Simulation summary

r2SCAN+rVV10 with HSE06 band edges predicts that the P4/mmm K2PtCl4 (201)/Pnma Cs2S (101) interface has a valence band offset ΔEv (positive if lower in Cs2S) of -2.09 eV and a conduction band offset ΔEc (positive if lower in Cs2S) of -2.23 eV.

r2SCAN+rVV10 predicts that a (101)-oriented chalcopyrite GaAlAs2 surface [I-42d] has an E_surf of 1.17 J/m2.

r2SCAN+rVV10 with HSE06 band edges gives Im-3m Ta(111) on R-3m CaGa2As2(10-14) (remark: this method failed a lab check: a barrier's change between two metals on one substrate) an n-type Schottky barrier height of 0.844 eV and a p-type Schottky barrier height of -0.441 eV.

r2SCAN+rVV10 with HSE06 band edges predicts that Pnma SrV2O6(100) on Fd-3m C(110) has a conduction band offset ΔEc (positive if lower in C) of -3.12 eV.

r2SCAN+rVV10 with HSE06 band edges gives the Pnma SrY2O4 (100)/P3121 BiPO4 (0001) interface a valence band offset ΔEv (positive if lower in BiPO4) of 0.634 eV and a conduction band offset ΔEc (positive if lower in BiPO4) of 0.848 eV.

r2SCAN+rVV10 predicts that a film of Fm-3m Al (100) on P4/nmm BiOCl (001) has a minimum atom–atom distance between film and substrate of 3.15 Å and an interface dipole potential of -0.394 eV.

r2SCAN+rVV10 gives a film of Fm-3m Cu (111) on Pc Ag2ZnSiS4 (010) a minimum atom–atom distance between film and substrate of 2.29 Å and an interface dipole potential of -0.0378 eV.

r2SCAN+rVV10 predicts that a film of Pm-3m TmIn3 (100) on Fm-3m CaO (100) (remark: this method failed a lab check: work of separation) has an interfacial work of separation of 0.761 J/m2.

r2SCAN+rVV10 gives a film of Pm-3m YPd3 (100) on Fm-3m VN (100) an interfacial work of separation of 2.48 J/m2, a minimum atom–atom distance between film and substrate of 2.11 Å and a Φ(YPd3) − Φ(VN) of 0.989 eV.

r2SCAN+rVV10 predicts that a film of R-3m RbNdS2 (10-14) on P4/nmm SmSF (001) has an interfacial work of separation of 0.482 J/m2, a minimum atom–atom distance between film and substrate of 2.75 Å and an interface dipole potential of -1.19 eV.

r2SCAN+rVV10 gives MoSe2 on PtO2 an adhesion energy of 18.0 meV Å⁻², a d_interlayer of 3.05 Å and an interface dipole energy of -0.201 eV.

r2SCAN+rVV10 gives Ni (001) bonded to LaAlO3 (11−20) (rhombohedral perovskite type) a vertical distance across the interface of 1.61 Å.

r2SCAN+rVV10 with HSE06 band edges gives the Fm-3m Pd (111)/P3121 GaPO4 (0001) interface (remark: this method failed a lab check: a barrier's change between two metals on one substrate) an n-type Schottky barrier height of 3.04 eV and a p-type Schottky barrier height of 3.67 eV.

r2SCAN+rVV10 predicts that a film of R32 Ni3S2 (01-12) on F-43m AlAs (110) has a minimum atom–atom distance between film and substrate of 2.34 Å and an interface dipole potential of 0.151 eV.

r2SCAN+rVV10 gives a film of R-3m NaHF2 (11-20) on P42/mnm TiO2 (100) an interfacial work of separation of 0.573 J/m2, a minimum atom–atom distance between film and substrate of 2.01 Å and an interface dipole potential of -2.16 eV.

r2SCAN+rVV10 with HSE06 band edges gives the Pnma YCuS2 (100)/P4/nmm Bi2OS2 (001) interface a valence band offset ΔEv (positive if lower in Bi2OS2) of -0.246 eV and a conduction band offset ΔEc (positive if lower in Bi2OS2) of 1.47 eV.